compound; space group; system; theory; remark; result
tungsten interstitial in amorphous Ta₃N₅; -; for q = +4, averaged over cells with only the lowest-energy site of each counted; DFT-r2SCAN; "a learned potential made the glass; charge or spin leaves the guest in some cells; an electronic state is unsure"; "net Bader charge of W 2.40 e; total magnetisation 0.0 μ_B"
MgZnSe₂; P-4m2, No. 115; antimony-for-selenium substitution, ordered phase of the alloy; DD-RSH-CAM; this method missed its lab check; "(+1/+3) CTL above the VBM 0.80 eV; (+1/+3) CTL below the CBM 2.95 eV; (0/+1) CTL above the VBM 1.15 eV; (0/+1) CTL below the CBM 2.61 eV; (-1/0) CTL above the VBM 2.00 eV; (-1/0) CTL below the CBM 1.76 eV"